First-principles data

Within GFN1-xTB (tight binding), beta-trisilicon tetranitride (P6_3/m) ((0001) biaxial strain, ε = +0.5%) is found to have a strain-induced change in total energy of 0.731 meV/atom and an avg. in-plane stress (+ = tension) of 2.045 GPa.